Computed values

S substituting for O (site 1 of 4) in BaH2Cu3V2O10 in C2/m (1 in 20) was studied in r2SCAN (remark: not the ground state), where its ΔE_sub equals 2.59 eV.

A tin substitutional on indium in Cu4InPd in F-43m (1 in 4) was studied in vdW-DF3-opt2 (remark: doubtful: it includes the strain energy of another functional's geometry), where its ΔE_sub equals 0.14 eV.

A tantalum substitutional on calcium in CaMgSn6 in P4/mmm (1 in 4) was studied in LDA (remark: doubtful: it includes the strain energy of another functional's geometry), where its ΔE_sub equals 3.07 eV.

Within PET-OMat-S (machine-learned potential), a selenium substitutional on tin in cubic BaO3Sn in Pm-3m (1 in 8) is found to have a ΔE_sub of 3.60 eV.

Within r2SCAN, a calcium substitutional on magnesium (next to 3 Ag, 4 Au, 6 Mg and 1 Rh) in AgAu2Mg4Rh in R-3m (1 in 16) is found to have a ΔE_sub of 0.42 eV.

Within PBEsol, an antimony substitutional on arsenic (site 1 of 3) in As4CuGe3 in Pmn21 (1 in 16) is found to have a ΔE_sub of 0.35 eV.

Within PBEsol, a barium substitutional on rubidium in AuC2Rb in P4/mmm (1 in 8) is found to have a ΔE_sub of -1.03 eV.

A carbon substitutional on oxygen in O4SiZr in I41/amd (1 in 24) was studied in MACE-MPA-0+D3(BJ) (machine-learned potential), where its ΔE_sub equals 7.90 eV.

A hafnium substitutional on barium in BaLaSi2 in P21/m (1 in 8) was studied in mBEEF (remark: doubtful: it includes the strain energy of another functional's geometry), where its ΔE_sub equals 1.60 eV.

Within r2SCAN, Ge substituting for In (10-fold site) in Sr3In11 in C2/m (1 in 22) is found to have a ΔE_sub of 0.49 eV.

A zirconium substitutional on titanium (13-fold site) in CoRh3Ti4 in P4/mmm (1 in 16) was studied in MACE-MPA-0 (machine-learned potential), where its ΔE_sub equals 0.34 eV.

A platinum substitutional on tin in Sb2SnTe4 in R-3m (1 in 4) was studied in MS1 (remark: doubtful: it includes the strain energy of another functional's geometry), where its ΔE_sub equals 0.93 eV.

Se substituting for Ge (site 2 of 2) in Ag4CdGe2S7 in Cc (1 in 4) was studied in r2SCAN, where its ΔE_sub equals 2.71 eV.

C substituting for O (5-fold site) in KBa3Ru2O9 in P-3m1 (1 in 18) was studied in PBEsol (remark: not the ground state), where its ΔE_sub equals 4.82 eV.

Within HSE06, a chromium substitutional on vanadium (site 2 of 2) in AsC2InV4 in P-6m2 (1 in 16) is found to have a ΔE_sub of 2.22 eV.

Within HSE06, a palladium substitutional on silver in AgCa2Si3 in Fmmm (1 in 4) is found to have a ΔE_sub of -1.64 eV.

An indium substitutional on silicon in Ge2HfN8Si3 in R-3m (1 in 6) was studied in PBEsol, where its ΔE_sub equals 5.21 eV.

Pb substituting for Ti in HfTi4N4 in I4/m (1 in 16) was studied in HSE06, where its ΔE_sub equals 8.16 eV.

Within rVV10, Te substituting for S in GaS in R-3m (1 in 26) is found to have a ΔE_sub of 1.12 eV.

Within LDA, a tin substitutional on titanium in ordered Zr0.5Ti0.5Te2 in P2/m (1 in 4) (remark: doubtful: it includes the strain energy of another functional's geometry) is found to have a ΔE_sub of 2.31 eV.

A gold substitutional on silver (next to 10 Ag and 2 Pd) in Ag7Pd2 in P-31m (1 in 21) was studied in r²SCAN+D3(BJ)-ATM+SOC (remark: doubtful: it includes the strain energy of another functional's geometry), where its ΔE_sub equals -0.21 eV.

Within r2SCAN, a gold substitutional on rhodium (next to 3 Ge and 8 Zn) in ordered RhZn2Ge0.5Si0.5 in P-6m2 (1 in 8) is found to have a ΔE_sub of 1.62 eV.

Pb substituting for In (site 3 of 5) in Sr3ScIn12 in P4/mmm (1 in 24) was studied in PBEsol, where its ΔE_sub equals -0.03 eV.

A chlorine substitutional on sulfur in ordered Ti2CS0.5Se0.5 in P-6m2 (1 in 4) was studied in SevenNet-0 (machine-learned potential), where its ΔE_sub equals 0.50 eV.